1. Pa2MgSb2N2 (space group No. 12): r2SCAN shifted to the HSE06 gap n_∞ 4.58, electronic contribution to the dielectric constant 21.0, index of refraction at 589 nm 3.78, static electronic birefringence 0.325, Δn(589 nm) 0.720, optical absorption edge at 1 μm⁻¹ (direct transitions only) 0.72 eV
2. C11H10Br2O3 (space group No. 4): r2SCAN+rVV10 mean C Bader volume 8.2 Å³, mean H Bader volume 6.0 Å³, mean O Bader volume 16.3 Å³, mean Br Bader volume 32.5 Å³
3. HfV2O6 (space group No. 8): r2SCAN+U V-projected spin moment magnitude from a calculation with spin-orbit coupling 0.75 Bohr magnetons
4. LaRhAg (space group No. 63): r²SCAN V_zz at the Ag nucleus -3.29 ×10²¹ V/m², asymmetry parameter of the electric field gradient at Ag 0.06
5. SrPdAuAl2 (space group P4/nmm): r²SCAN unscreened plasma frequency 4.78 eV, rms electron group velocity at E_F 6.54 ×10⁵ m/s, product of electrical resistivity ρ and carrier mean free path λ 14.6 ×10⁻¹⁶ Ω m², minimum unscreened plasma frequency 3.64 eV, Drude plasma energy (maximum over directions) 5.26 eV, ρ × λ (best axis) 12.1 ×10⁻¹⁶ Ω m²
6. Mg5WRh6 (space group No. 71): r²SCAN elastic modulus c11 262 GPa, elastic modulus c12 99.7 GPa, elastic modulus c13 82.1 GPa, elastic modulus c22 221 GPa, elastic modulus c23 102 GPa, elastic modulus c33 257 GPa
7. ScAu8Ga2 (space group No. 2): r²SCAN volume per atom 17.4 A^3/atom
8. Pt5Ga3 (space group No. 65): r²SCAN Bader partial charge averaged over Pt sites -0.55 e, Bader partial charge averaged over Ga sites 0.92 e